DFT results

Compound  Symmetry  System  Method  Remark  Result
Ni3CoS4  No. 215  -  PET-OMat-S (machine-learned potential)  -  formation energy per atom -0.36 eV atom⁻¹
Zn4S2SeTe  No. 115  -  DFT-PBEsol  -  computed VBM–CBM gap 1.03 eV
Au2YLaO4  No. 187  SL with (m, n) = (2, 2)  mBJ  -  conduction-band effective mass 0.69 m₀
SnY  No. 63  -  PET-MAD-S 1.6 (machine-learned potential)  -  volume 27.7 Å^3/atom
HfIrNiSi3  R3m  -  DFT-PBEsol  -  D(E) averaged from about 0.4 eV below to about 0.4 eV above E_F 0.305 states/eV per atom
CoRhAg  No. 25  -  DFT (LDA)  doubtful: it includes the strain energy of another functional's geometry  formation energy per atom 0.24 eV atom⁻¹
Ni4Ru3Co3Y2  No. 191  SL with (m, n) = (1, 1)  DFT (r2SCAN)  -  magnetization M 0.50 μ_B/atom
SnAuAg2  No. 156  -  TPSS  -  volume 19.3 Å^3/atom